Computed values

crystal  space group  case  theory  remark  result  observed
defect chalcopyrite HgGa2S4  -  +1.5% biaxial strain in the (001) plane  PBEsol  -  theoretical smallest valence-to-conduction band gap at the same k-point 1.583 eV  unstrained HgGa2S4 (thiogallate, I-4): smallest direct gap = 2.84 eV (300 K, optical)
Ga2InP2As  Imm2, no. 44  -2.4% uniaxial strain along [100], other dimensions held  GFN1-xTB (tight binding)  -  strain energy per atom 5.223 meV/atom; applied uniaxial stress (σ > 0 for tension) -3.017 GPa  -
Sc2BN3  P-3m1, no. 164  -  PBEsol  without LO-TO splitting  highest-frequency Γ mode without LO–TO splitting 744 cm^-1  -
ordered Mg0.5Hg0.5F2  Cmmm, no. 65  -  PBE  -  theoretical E_gap 2.1 eV  -